Computed values

Within LDA on r2SCAN+rVV10 geometries, a free-standing (100) film of 8 cation layers cut from tetragonal (P42/nmc) Hf0.5Zr0.5O2 (indexed on a 3.6 × 3.6 × 5.2 Å cell, Hf and Zr in alternate planes, with 5 H2O taken up on each face per 37 Å² cell) (remark: not checked against measurements; it may have no barrier to the lower form; only metastable) is found to have a relative energy ΔE taking the bulk m-phase (P21/c) and isolated H2O at 0 K as zero of -347.4 meV per cation.